DFT results

formula & symmetry & theory & volume per atom [A^3/atom] \\
\hline
SnMo$_2$O$_7$ & P2$_1$/c & r²SCAN+rVV10 & 12 \\
Cu4AuPO4 & P-1 & r²SCAN+rVV10 & 12 \\
MgMo$_2$O$_4$ & Ima2 & r²SCAN+U & 12 \\
La$_3$Ni$_2$IrO$_9$ & C2/c & r²SCAN+U & 12 \\
Sc$_2$IrO$_5$ & C2/c & r²SCAN & 11 \\
Ga$_{27}$As$_{25}$N$_2$ & P1 & r²SCAN & 22 \\
Sr$_2$Y$_2$CP$_2$ & Cc & r²SCAN & 24 \\
Mg$_3$Ru$_2$In$_5$ & R$\bar{3}$m & r²SCAN & 24 \\
PtAu$_2$ZrO$_5$ & Pmn2$_1$ & r²SCAN & 14 \\
FeAlSb & P3m1 & r²SCAN+rVV10 & 21 \\
Fe3Ti2N3 & I4/mmm & r²SCAN & 10 \\
Zr$_2$AuIn$_2$ & P$\bar{4}$m2 & r²SCAN & 22 \\
YCr$_2$As$_3$ & P6$_3$/mmc & r²SCAN+rVV10 & 19 \\
CuSnP & P6$_3$mc & r²SCAN+rVV10 & 20 \\
Ba2Co5P4 & C2/m & r²SCAN & 17 \\
B$_2$SeS$_2$ & C2 & r²SCAN+rVV10 & 18 \\